4H-silicon carbide (P63mc, No. 186), Ru atom occupying a Si lattice site, h configuration on the Si sublattice, M(q = +1) = 1 μ_B, M(q = 0) = 0 μ_B / DD-r2SCAN (remark: such values missed their lab check) / Franck–Condon relaxation energy in charge state +1 after a vertical transition from charge state 0: 0.24 eV / mean number of phonons emitted (Huang–Rhys factor) on relaxing in charge state +1 from the charge 0 geometry: 2.9 / 1D effective phonon energy ħΩ, charge +1, +1/0 CCD: 71 meV / Franck–Condon relaxation energy in charge state 0 after a vertical transition from charge state +1: 0.24 eV / mean number of phonons emitted (Huang–Rhys factor) on relaxing in charge state 0 from the charge +1 geometry: 2.9 / 1D effective phonon energy ħΩ, charge 0, +1/0 CCD: 72 meV
Al2Sc (Fd-3m), free-standing 0.46 nm diameter [110] nanowire, 5 atoms per repeat, as Al3Sc2, 300 K, current along the wire / RPBE on rescaled r2SCAN geometries (remark: not checked against measurements) / G_ball (ΔEF = -0.2 eV): 1.12 G₀ / G_ball (ΔEF = -0.1 eV): 0.969 G₀ / G_ball (ΔEF = +0.1 eV): 1.33 G₀ / G_ball (ΔEF = +0.2 eV): 1.31 G₀
Si4O5N2 on Si(001), interstitial H (charge -1; 0.1 Å into the amorphous Si4O5N2 from the interface; nearest its centre are H at 0.0 Å, Si at 1.5 Å and O at 2.4 Å) in a stack / PBEsol on HSE06 geometries (remark: atoms' shifts narrowly missed their lab check; one small model of the interface) / initial-state shift in the 2p binding energy of one silicon atom caused by the defect centered 3.2 Å away: -0.56 eV / initial-state shift in the 2p binding energy of one silicon atom caused by the defect centered 3.3 Å away: -0.16 eV / initial-state shift in the 1s binding energy of one nitrogen atom caused by the defect centered 3.5 Å away: -0.24 eV / initial-state shift in the 2p binding energy of one silicon atom caused by the defect centered 4.0 Å away: -0.23 eV
MgO (100) surface, no adsorbates, ligand transfer O* + PF5 → O-PF4* + F*, which hands F to a top Mg atom (originally bonded to 5 O), A = 1.41 nm² per surface cell / ωB97M-V//r2SCAN+rVV10 (remark: not checked against measurements; a halogen has also taken the site of a surface O) / product energy relative to the isolated reactants, at the most favourable site found: -2.53 eV
a-Ta2O5 at a surface coverage of 4.7 OH/nm², reaction O-TiCl3* + H2O → O-TiCl2(OH)* + HCl (co-reactant's ligand exchange; following O-H* + TiCl4 → O-TiCl3* + HCl; the grafted Ti is bonded to two O and one OH of the surface), lateral cell size 1.27 nm² / rev-vdW-DF2//r2SCAN+rVV10 (remark: r2SCAN+rVV10 missed its lab check on barriers; a higher saddle may lie on the way; one patch of a glass that a learned potential made; the barrier may be largely the molecule's release from another site) / transition-state energy above the adsorbed reactants: 0.90 eV / energy of the transition state with respect to the infinitely separated reactants: 0.09 eV / reverse barrier from an intermediate: 0.48 eV / overall ΔE‡ including the desorption step (greatest rise from any state to any that follows it): 1.03 eV
Ge at the Σ3 (110) twist grain boundary in bcc Mo, one solute atom per 0.84 nm² / r²SCAN (remark: this method missed its lab check) / E_seg at the most favorable segregation site, relative to a substitutional site in bulk Mo (negative if bound): -0.19 eV
wurtzite aluminum nitride, Si atom occupying a N lattice site, q = +1, 2 unpaired spins / PBEsol (partly with r2SCAN force constants) + T-matrix (remark: not checked against measurements; the defect's scattering is probably a little low; a charged defect's resonance can depend on the cell's size; leaves out scattering by the defect's spin or reorientation; from a small supercell, whose images affect the defect strongly; sensitive to a small gap between the defect's levels) / first (lowest) phonon-scattering resonance frequency, from phase shifts, whether sharp or broad: 2.6 THz
gas-phase dissociative electron attachment e⁻ + VCl3(NEt2) → VCl3 + NEt2⁻ / ωB97M-V//ωB97X-D3(BJ) (remark: not checked against measurements) / thermochemical reaction threshold ΔE(0 K): 1.90 eV
amorphous In2O3, O atom (bonded to 4 In; to 3 In without the defect; 3.95 Å from the defect) at interstitial H (charge -1; as a hydroxyl; nearest metals In at 2.5 Å, In at 2.6 Å, In at 2.6 Å, In at 2.7 Å and In at 3.0 Å) / r²SCAN (remark: not checked against measurements; a learned potential made the glass; it may ionize in a larger cell; metals trap two of the electrons, and in HSE06 such forms are almost never as stable as charge +1; includes a lasting rearrangement of the glass; without the cell's charged background, about 0.2 eV higher per unit of positive charge; with the core hole its sign may differ) / initial-state ΔBE(O 1s) vs. the O mean in the defect-free film: -0.32 eV / initial-state O 1s core-level binding energy shift relative to the same atom in the defect-free structure: -0.42 eV
hydroxylated (101) face of α-cristobalite SiO2 with 4.9 OH nm⁻² present as single silanols, band of the Si-O stretch of OH bonded to Si (mixed with the bend of OH bonded to Si; motion of the slab's own bonds; the lower in wavenumber of 2 such; one mode per cell) at the reacting site before the step Zr-O-H* + HfCl4 → Zr-O-HfCl3* + HCl (earlier: ZrCl4 binds at O-H and loses Cl as HCl, then H2O replaces the grafted group's Cl with OH, releasing HCl (three times)), A_cell = 1.6 nm² / GGA-PBEsol (remark: not checked against measurements) / out-of-plane IR intensity per cell: 2.1 km/mol
amorphous In-Ga-Zn oxide (In:Ga:Zn = 3:2:1), In atom (with a share of the trapped electrons; neighbours O at 2.21, 2.26, 2.34 and 2.54 Å; nearest metal Ga at 3.19 Å; 1.75 Å from the defect) at an O vacancy (charge 0; the missing O was bonded to 1 In, 1 Ga and 1 Zn; nearest metals In at 1.8 Å, Ga at 2.5 Å, Zn at 2.6 Å, Zn at 2.7 Å and In at 3.3 Å) / HSE06 on r2SCAN geometries (remark: such values missed their lab check, which had only other elements; a learned potential made the glass; it may ionize in a larger cell) / ¹¹⁵In NQCC (C_Q): -256 MHz / EFG asymmetry parameter η: 0.43
hydrogenated amorphous carbon (a-C:H, 36 at.% H, C96H54 cell), reaction C=C + HBr → C(Br)-CH of one molecule with one C=C bond, at one 1.34 Å bond picked for a low transition state, with the attacked C bonded to 3 C, and the double bond's other C to 1 H and 2 C at angles of 119° and 126° to the bond / rev-vdW-DF2 on r2SCAN+rVV10 geometries (remark: barely checked against measurements; the glass is a bond-switching model; probably about 0.2 eV too low, to judge by coupled cluster on molecules) / transition-state energy relative to the gas-phase molecule and pristine glass: 0.51 eV
gaseous CoCl2(thf)⁺, quintet, cation of: dichloro(tetrahydrofuran)cobalt / B2GP-PLYP-D3(BJ)//ωB97X-D3(BJ) (remark: the triplet is spin-contaminated, so the true gap may differ much) / ΔE_elec(triplet − quintet): 0.64 eV
CdTe:In (F-43m, N_In = 9.0×10²⁰ cm⁻³, 6.25% of Cd sites), periodic dopant array, charge state q = 0, cell fixed to the undoped r2SCAN+rVV10 lattice, no SOC / TASK on r2SCAN geometries (remark: not checked against measurements; its carriers are neither clearly free nor bound) / host-core-aligned shift of the valence band maximum (VBM) with doping: -0.020 eV / retained spectral weight at the valence band maximum (VBM): 99 % / In character of the VBM: 0.4 % / Ev(minority spin) − Ev(majority spin): 0.022 eV
aqueous conversion of [Mg(C2H5O7P2)(H2O)4]⁻ (octahedral, singlet, ligand bound by 2 phosphoryl O, protonated at alcohol O and phosphoryl O) to [Mg(C2H5O7P2)(H2O)3]⁻ (square pyramidal, singlet, ligand bound by 2 phosphoryl O, protonated at alcohol O and phosphoryl O), balanced by liquid water; ligand, in any protonation state: 1-hydroxyethane-1,1-diphosphonate / r2SCAN-D4/SMD//B3LYP-D4 with no outer waters (remark: not checked against measurements) / standard ΔG at 25 °C: 19.4 kJ/mol
H_i defect in amorphous In-Hf-Zn oxide, cation ratio In:Hf:Zn = 3:1:2, site mean / HSE06 + transition-state theory with r2SCAN prefactors (remark: a learned potential made the glass; not checked against measurements; leaves out hops that are too fast for the theory, which lowers the mean) / log10 proton hopping rate [s⁻¹], lowest-Ea jump to a neighboring O, charge +1, 400 °C: 8.5